We ran r2SCAN+rVV10 on the reaction GeH3SiH3(g) → GeH3* + SiH3* (dissociative adsorption; the two halves go to facing atoms of two dimer rows) at whichever two nearby dimer atoms give the lowest path (bare Ge and bare Ge) on 2×1-reconstructed clean Ge(001) (2.56 nm² supercell) and found that its new Ge-Ge bond length in the product is 2.42 Å and its length of the newly formed Si-Ge bond in the product is 2.39 Å.

We ran DFT (r2SCAN) on SiGe (F-43m) with a substitutional selenium concentration of 1.5×10²¹ cm⁻³ (6.25% of the germanium sublattice) (ordered alloy, periodically repeated neutral dopants, lattice constants fixed at the undoped r2SCAN values, no SOC) (remark: not checked against measurements; its carriers are neither clearly free nor bound; the conduction band edge is ill-defined) and found that its dopant-induced shift of the lowest CBM sublevel is -0.341 eV, its fraction of conduction-band-edge spectral weight in the lowest of the split levels is 64 %, its ΔE_C on doping, 2nd-lowest sublevel of the split edge is 0.257 eV and its unfolded spectral weight of the second-lowest component of the split conduction band minimum is 31 %.

When substitutional W on the Mo site in amorphous Mo2C (averaged over the different sites) is calculated with RPBE on r2SCAN geometries (remark: not checked against measurements; a learned potential made the glass), the ΔE_sub, reference: bulk W, bulk Mo is 0.17 eV.

When the elementary step CH3CH(CH3)NCCH3* → CH3C(CH3)NCCH3* + H* on the Al/Cu-terminated θ-CuAl2(101) surface is calculated with optB88-vdW//rev-vdW-DF2 (remark: the same calculation in rev-vdW-DF2 missed its lab check), the activation barrier relative to the adsorbed reactant is 1.43 eV.

When an O atom (bonded to 1 In, 1 Ga and 1 Zn; 2.86 Å from the defect) at an O vacancy (charge +2; the missing O was bonded to 1 In, 2 Ga and 1 Zn; nearest metals Zn at 2.2 Å, Ga at 2.3 Å, Ga at 2.4 Å, In at 2.5 Å and Zn at 3.4 Å) in non-crystalline In–Ga–Zn oxide with [In]:[Ga]:[Zn] = 3:1:2 is calculated with HSE06 on r2SCAN geometries (remark: such values missed their lab check; a learned potential made the glass), the C_Q(¹⁷O) is 5.15 MHz.

When the Sb_Zn defect in indium gallium zinc oxide (space group R3m) (ordered approximant, q = +2 defect with 1 unpaired e⁻, 1E20 defects/cc, free-carrier scattering not included) is calculated with HSE06 (partly with r2SCAN force constants) + T-matrix and Boltzmann transport (remark: the same calculation in r2SCAN missed its lab check on dopants that give free carriers; the defect's scattering is probably a little low; leaves out scattering by the defect's spin or reorientation; the real, disordered material conducts heat much less well), the average phonon-defect scattering rate at 0.5 THz due to force-constant changes only is 0.56 ns⁻¹, the average phonon-defect scattering rate at 1 THz due to force-constant changes only is 16 ns⁻¹, the average phonon-defect scattering rate at 1.5 THz due to force-constant changes only is 220 ns⁻¹, the average phonon-defect scattering rate at 2 THz due to force-constant changes only is 240 ns⁻¹, the average phonon-defect scattering rate at 3 THz due to force-constant changes only is 68 ns⁻¹ and the average phonon-defect scattering rate at 4 THz due to force-constant changes only is 63 ns⁻¹.

When the aqueous cleavage of the Si-C bond of Si(OH)3-CH3 (a cluster model of a low-k organosilicate) by water (6 further explicit waters, in pure water, an alternative to the lowest path found, direct path with no adduct) is calculated with LC-ωPBE-D3(BJ)/SMD//B3LYP-D4 (remark: this method missed its lab check), the activation free energy at 25 °C (largest rise from the reactants or any earlier minimum) is 210.0 kJ mol⁻¹.

When a single Sn adatom at a close-packed step of fcc Co(100) is calculated with transition-state theory on RPBE (remark: the same calculation in r2SCAN+rVV10 missed its lab check on barriers; the prefactor is assumed, and may be tenfold off), the Γ_ex per path for step descent at 25 °C is 0.0085 s⁻¹, the Γ_ex per path for step descent at 100 °C is 6.5 s⁻¹, the Γ_ex per path for step descent at 250 °C is 13000 s⁻¹ and the Γ_ex per path for step descent at 400 °C is 850000 s⁻¹.

When an O atom (bonded to 2 In and 2 Zn; 3.35 Å from the defect) at an O vacancy (charge 0; the missing O was bonded to 2 In and 1 Zn; nearest metals In at 1.6 Å, Zn at 1.6 Å, In at 2.1 Å, Zn at 2.9 Å and Zn at 3.2 Å) in amorphous In-Zn oxide (In:Zn = 1:2) is calculated with DFT (r2SCAN) (remark: not checked against measurements; a learned potential made the glass; with the core hole its sign may differ), the O 1s binding energy shift in the initial-state approximation, relative to the O mean in the pristine film is -0.07 eV and the O 1s binding energy shift without final-state effects, relative to the same atom in the absence of the defect is -0.01 eV.

When the Al_i defect in rutile germanium dioxide (space group P42/mnm) (charge state +3, free-carrier scattering neglected, directionally averaged) is calculated with HSE06 (partly with r2SCAN force constants) + T-matrix and Boltzmann transport (remark: the same calculation in r2SCAN missed its lab check on dopants that give free carriers; the defect's scattering is probably a little low), the lattice thermal conductivity (LTC) with 1 × 10^17 defects/cm^3 at T = 300 K is 52.4 W/(m·K), the κ_ph (T = 300 K, n_def = 1 × 10¹⁸ cm⁻³) is 51.9 W/(m·K), the lattice thermal conductivity κ_l (300 K, 1e19 defects/cm³) is 47.8 W/(m·K), the κ_latt(300 K) at a defect concentration of 1×10²⁰ cm⁻³ is 31.7 W/(m·K) and the lattice thermal conductivity at 300 K for a defect concentration of 1 × 10²¹ cm⁻³ is 13.0 W/(m·K).

When Ar diffusion along the coincidence interface of Ru(0001) with Ti-terminated TiN(111) (coincidence-site match of 16:13 surface cells, θ = 13.9°, TiN strain 0.3%, 0.3%) is calculated with DFT (r2SCAN) (remark: this method missed its lab check; an idealized interface), the substitutional argon energy relative to the most stable argon state there is 0.18 eV and the energy of the Ar–vacancy pair on the Ru lattice sites above the Ar ground-state configuration there is 0.00 eV.

When an O vacancy holding one H (charge 0; as H on metal; the missing O was bonded to 2 Ga and 1 Zn; nearest metals Ga at 1.8 Å, Zn at 2.0 Å, Ga at 2.2 Å, Ga at 2.6 Å and Ga at 2.8 Å) in a-GaZnO (Ga:Zn = 5:1) is calculated with HSE06 on r2SCAN geometries (remark: not checked against measurements; a learned potential made the glass; it may ionize in a larger cell; this form is never the stable one in HSE06), the standard deviation of the full EPR spectrum due to In, Ga and H hyperfine splittings is 74.3 mT, the standard deviation of the full EPR spectrum due to In, Ga and H hyperfine splittings excluding the largest-contributing nucleus is 19.3 mT and the spin participation ratio (as a fraction of a cell of about 170 atoms) is 0.039.